| Compound | System | Theory | Remark | Height-matched single-line IR intensity gained per simulation cell [km/mol] |
|---|---|---|---|---|
| β-Si3N4(0001) with surface densities of 6.0 nm⁻² for NH2 and 6.0 nm⁻² for NH | gain peak (mostly the N-H stretch of hydrogen-bonded NH bonded to two Si) in the infrared difference spectrum (after less before, reacting groups only, field normal to the surface, 20 cm-1 line width) of the step N-H* + HfBr4 → N-HfBr3* + HBr, simulation cell of 1.5 nm² | r2SCAN+rVV10 | not checked against measurements; the product may have lower forms | 43 |
| Rh(111) with no preadsorbed species | gain peak (mostly the antisymmetric C-H stretch of CH3 bonded to C; the lower in wavenumber of 2 such) in the infrared difference spectrum (after less before, reacting groups only, field normal to the surface, 20 cm-1 line width) of the step ZnEt2 → ZnEt* + Et*, simulation cell of 1.0 nm² | r2SCAN+rVV10 | not checked against measurements; the product may have lower forms | 11 |
| α-cristobalite SiO2(101) surface with 4.9 single silanol groups per nm² | gain peak (mostly the bend of OH bonded to Al and Si) in the infrared difference spectrum (after less before, reacting groups only, field normal to the surface, 20 cm-1 line width) of the step O-SiMe3* + AlMe2(OiPr) → O-AlMe(OiPr)* + SiMe4 (earlier: SiMe3(NMe2) binds at O-H and loses NMe2 as HNMe2), simulation cell of 1.6 nm² | r2SCAN+rVV10 | not checked against measurements; the product may have lower forms | 220 |
| hydroxylated m-HfO2(-111) with 2.3 terminal and 2.3 bridging OH groups per nm² | gain peak (mostly the O-H stretch of hydrogen-bonded OH bonded to two Hf; the lower in wavenumber of 2 such) in the infrared difference spectrum (after less before, reacting groups only, field normal to the surface, 20 cm-1 line width) of the step O-H* + SiCl4 → O-SiCl3* + HCl, simulation cell of 1.3 nm² | r2SCAN+rVV10 | not checked against measurements; the product may have lower forms | 21 |
| Ru(0001) with no preadsorbed species | gain peak (mostly the C-C stretch of CH bonded to two C and Ru; the 3rd highest in wavenumber of 3 such) in the infrared difference spectrum (after less before, reacting groups only, field normal to the surface, 20 cm-1 line width) of the step RuCp2 → C10H9Ru* + H* (RuCp2 dissociates at a C-H bond of a ring), simulation cell of 1.0 nm² | r2SCAN+rVV10 | not checked against measurements; the product may have lower forms | 1.6 |
| bare hexagonal La2O3(0001) | gain peak (mostly the antisymmetric C-H stretch of CH3 bonded to Si; the higher in wavenumber of 2 such) in the infrared difference spectrum (after less before, reacting groups only, field normal to the surface, 20 cm-1 line width) of the step SiMe3(NMe2) → SiMe3* + NMe2*, 1.2 nm² cell | r2SCAN+rVV10 | not checked against measurements; the product may have lower forms | 11 |
| otherwise H-covered Si(111) | gain peak (mostly the B-H stretch of BH3 bonded to Si; the lower in wavenumber of 2 such) in the infrared difference spectrum (after less before, reacting groups only, field normal to the surface, 20 cm-1 line width) of the step B2H6(g) → BH3* + BH3(g) (at two neighbouring top atoms (bare Si and bare Si)), 1.2 nm² cell | r2SCAN+rVV10 | not checked against measurements; the product may have lower forms | 11 |
| W(110) with no preadsorbed species | gain peak (mostly the C-O stretch of O bonded to C and W) in the infrared difference spectrum (after less before, reacting groups only, field normal to the surface, 20 cm-1 line width) of the step Mo(CO)6 → Mo(CO)5* + CO*, simulation cell of 1.1 nm² | r2SCAN+rVV10 | not checked against measurements; the product may have lower forms | 5.0 |